Simulation summary

According to HSE06 hybrid DFT, BeCN2 [Pna21] has a calculated band gap of 6.91 eV.